Calculated properties

| Formula | Symmetry | System | Functional | Remark | Result |
|---|---|---|---|---|---|
| 3C-silicon carbide | F-43m, cubic | interstitial N, 3C polytype, charge -1, C1 symmetry, local vibrational mode: the 2nd highest of 2, mostly of atoms other than the defect's N | DFT-r2SCAN | may lie within the host's longitudinal optical band | squared amplitude of the normalized mass-weighted eigenvector on a C atom 1.43 Å from the defect N 0.59; mode KE fraction on one nearby Si 0.09; fraction of the mode's kinetic energy localized on the defect's N atom 0.08; squared amplitude of the normalized mass-weighted eigenvector on a Si atom 1.61 Å from the defect N 0.05 |
| β-Ga2O3 | C2/m | Ca on Ga's site next to Si on Ga's site, charge 0, at a 6-fold site of Ga and a 4-fold site of Ga, C1 symmetry, local vibrational mode: the highest of 4, mainly a stretch of O-Si | DFT-r2SCAN | - | squared amplitude of the normalised mass-weighted eigenvector on one O atom at a distance of 1.61 Å from the defect Si 0.63; fraction of the mode's kinetic energy localized on the defect's Si atom 0.34 |
| hexagonal lanthana | P-3m1, trigonal | substitutional Al on the La site adjacent to substitutional N on the O site, charge +2, at a 4-fold site of O, C1 symmetry, local vibrational mode: the 3rd highest of 5, mainly a stretch of O-Al | DFT-r2SCAN | - | squared amplitude of the normalised mass-weighted eigenvector on one O atom at a distance of 1.79 Å from the defect Al 0.54; fraction of the mode's kinetic energy on an O atom 1.78 Å from the defect's Al (larger fraction of 2 such atoms) 0.17; fraction of the mode's kinetic energy localized on the defect's Al atom 0.16; mode kinetic energy fraction on O at 1.78 Å from the defect Al atom (lower value of 2 such neighbors) 0.10 |
| germanium | - | Si substitutional adjacent to interstitial Li, at the measured lattice, charge +1, C2v symmetry, local vibrational mode: the 2nd highest of 6 | DFT-r2SCAN | - | fraction of the mode's kinetic energy localized on the defect's Si atom 0.72; fraction of the mode's kinetic energy on a Ge atom 2.41 Å from the defect's Si atom (larger fraction of 2 such atoms) 0.09; fraction of the mode's kinetic energy localized on the defect's Li atom 0.08; kinetic energy fraction of the mode localized on the smaller contributor of the 2 Ge neighbors at 2.41 Å from the defect Si 0.08; angular deviation from ⟨110⟩ of the motion of the silicon atom in the defect 4 ° |
| monoclinic zirconium dioxide | P21/c, monoclinic | substitutional C on the O site adjacent to substitutional Ge on the Zr site, charge +2, at a 3-fold site of O, C1 symmetry, local vibrational mode: the highest of 2, mainly a stretch of O-C | DFT-r2SCAN | - | fraction of the mode's kinetic energy localized on the defect's C atom 0.67; squared amplitude of the normalised mass-weighted eigenvector on one O atom at a distance of 1.27 Å from the defect C 0.29; squared amplitude of the normalised mass-weighted eigenvector on one O atom at a distance of 1.29 Å from the defect C 0.04 |
| zinc-blende ZnS | F-43m | S on Zn's site, charge +1, Cs but nearly C2v symmetry, local vibrational mode: the 3rd highest of 3, mostly of atoms other than the defect's S, in a phonon gap | DFT-r2SCAN | - | normalised kinetic energy distribution (KED) weight of the S atom contributing more to the mode out of 2 nearby 0.20; fraction of the mode's kinetic energy on a nearby S atom (smaller contribution of 2 such atoms) 0.19; fractional contribution to the mode kinetic energy from the greater contributor of 2 sulfur atoms 2.13 Å from the defect's sulfur 0.15; kinetic energy distribution (KED) fraction of the mode for S at 2.13 Å from the defect S (lower-share atom of 2) 0.14; fraction of the mode's kinetic energy localized on the defect's S atom 0.08 |
| gallium nitride | - | substitutional B on the Ga site adjacent to substitutional Ca on the Ga site, charge -1, Cs symmetry, local vibrational mode: the 6th highest of 8 found about its light atoms, in a phonon gap | DFT-r2SCAN | the structure may be metastable in r2SCAN | fraction of the mode's kinetic energy localized on the defect's B atom 0.24; squared amplitude of the normalised mass-weighted eigenvector on one N atom at a distance of 1.46 Å from the defect B 0.23; fraction of the mode's kinetic energy on an N atom 1.56 Å from the defect's B (larger fraction of 2 such atoms) 0.14; mode kinetic energy fraction on N at 1.56 Å from the defect B atom (lower value of 2 such neighbors) 0.14; mode KE fraction on one nearby N 0.02; vibration angle of the defect's B atom with respect to the c-axis 22 ° |
| monoclinic hafnia | P21/c, monoclinic | substitutional S on the O site adjacent to substitutional Ti on the Hf site, charge +4, at a 3-fold site of O, C1 symmetry, local vibrational mode: the highest of 2, mainly a stretch of O-S | DFT-r2SCAN | - | squared amplitude of the normalised mass-weighted eigenvector on one O atom at a distance of 1.56 Å from the defect S 0.66; fraction of the mode's kinetic energy localized on the defect's S atom 0.28 |
| copper(I) oxide | Pn-3m, cubic | substitutional Na on the Cu site adjacent to interstitial H, charge +1, C1 symmetry, local vibrational mode: the 3rd highest of 6, a bend or wag of H across its bond to O | DFT-r2SCAN | the structure may be metastable in r2SCAN | fraction of the mode's kinetic energy localized on the defect's H atom 0.77; squared amplitude of the normalised mass-weighted eigenvector on one O atom at a distance of 0.98 Å from the defect H 0.22; angular deviation from ⟨110⟩ of the motion of the hydrogen atom in the defect 22 ° |
| tungstenite (tungsten disulfide) | P63/mmc, hexagonal | substitutional N on the S site adjacent to substitutional Ta on the W site, 2H polytype, at the measured lattice, charge 0, Cs symmetry, local vibrational mode: the 3rd highest of 4 | DFT-r2SCAN | - | fraction of the mode's kinetic energy localized on the defect's N atom 0.96; vibration angle of the defect's N atom with respect to the c-axis 89 ° |
| carbon | Fd-3m, cubic | S substitutional adjacent to interstitial H, charge +1, C3v symmetry, local vibrational mode: the highest of 2, mainly a stretch of S-H | DFT-r2SCAN | - | fraction of the mode's kinetic energy localized on the defect's H atom 0.98; squared amplitude of the normalised mass-weighted eigenvector on one S atom at a distance of 1.27 Å from the defect H 0.02; angular deviation from ⟨111⟩ of the motion of the hydrogen atom in the defect 0 ° |
| indium phosphide | - | interstitial H adjacent to interstitial H, charge 0, D2d symmetry, local vibrational mode: the 3rd highest of 3, mainly a rattling of the whole H2 molecule | DFT-r2SCAN | - | fractional contribution of one of the defect's two hydrogen atoms to the kinetic energy of the mode 0.48; modal KE fraction on the other defect H 0.48; vibration angle from a ⟨100⟩ direction for one of the two defect H atoms 2 ° |